When a 2D sheet of 1T-PtSe2 (layer count 4) is calculated with LDA (remark: doubtful), the work function φ is 5.0 eV. When a slab cut parallel to the (10-10) plane of InBiO2 (roughly 9 angstroms thick, using the ordered phase's crystallographic axes) is calculated with HISS+SOC, the work function φ is 4.3 eV. We ran MS0 on a sheet of La2SeSTe4 [Amm2] (1 layer) (remark: doubtful: the differences between the cells may be largely numerical noise or rounding) and found that its work function φ is 4.9 eV. When SrCa2Zn3(110) [P4/mmm] (10.4 Å thin film) is calculated with PBEsol, the work function φ is 3.0 eV. When TiCu8(100) [I4/mmm] (7.7 Å thin film) is calculated with r2SCAN+D3(BJ)-ATM, the work function φ is 4.6 eV. When Y2Ni6B(111) [Fm-3m] (17.8 Å thin film) is calculated with r2SCAN+rVV10, the work function φ is 3.9 eV. When a slab cut parallel to the (0001) plane of Mn2Ga2Si (around 10 Å in thickness, indices relative to the ordered structure's axes, outermost Ga exchanged for Al) is calculated with LDA, the work function φ is 4.1 eV. We ran optB88-vdW on PdZn3(100) [I4/mmm] (3.8 Å thin film) and found that its work function φ is 4.2 eV. When the (100) surface of Mg6CuZn [I4/mmm] (8.8 Å film) is calculated with r²SCAN, the work function φ is 3.9 eV. When Zr2Ge(10-10) [P-62m] (12.8 Å thin film) is calculated with LDA, the work function φ is 3.9 eV. We ran r²SCAN on Zr3FeAl3Si2(10-10) [P-62m] (5.7 Å thin film) and found that its work function φ is 3.7 eV. We ran PBEsol+SOC on the (110) surface of WCr3 [Fm-3m] (6.2 Å film) (remark: doubtful) and found that its work function φ is 4.9 eV. We ran LDA on ScNi2Sb(110) [Fm-3m] (4.4 Å thin film) and found that its work function φ is 3.8 eV. When a (101) film of Y3Rh2Sn (about 10 Å thick (on the ordered crystal's own axes), with Co for the outermost Rh) is calculated with r²SCAN, the work function φ is 3.3 eV. When a slab cut parallel to the (100) plane of MoIr8 (roughly 8 Å in thickness, a {110} face of the cubic parent, outermost iridium substituted with cobalt) is calculated with r²SCAN, the work function φ is 4.6 eV. We ran LDA on the (0001) surface of Mg4Cu2Zn [R-3m] (7.0 Å film) and found that its work function φ is 3.6 eV. We ran HLE17 on a slab cut parallel to the (001) plane of ScIrAl2 (roughly 14 angstroms thick, using the ordered phase's crystallographic axes) and found that its work function φ is 4.7 eV. When In2Sn(001) [C2/m] (13.0 Å thin film) is calculated with BEEF-vdW, the work function φ is 4.2 eV. We ran HSE06 on Mn2Rh3Ge(010) [Cmmm] (6.4 Å thin film) and found that its work function φ is 4.5 eV. We ran PBEsol on Pt3GeBi5(10-10) [P31m] (22.7 Å thin film) and found that its work function φ is 4.2 eV. When C38-type MnAlGe(100) (7.7 Å thin film) is calculated with PBEsol, the work function φ is 4.7 eV. We ran r²SCAN on the (0001) surface of Pd8AuSn6 [R-3] (10.9 Å film) and found that its work function φ is 4.6 eV. When LaIrAs2(11-20) [R-3m] (6.1 Å thin film) is calculated with GAM, the work function φ is 3.4 eV. When Ca3IrSn3(110) [C2/m] (8.4 Å thin film) is calculated with HSE06, the work function φ is 2.5 eV.